compound, space group, functional, mean electron mass [m_e]
Mg₂PbMnO₆, R3, DFT (r2SCAN), 0.88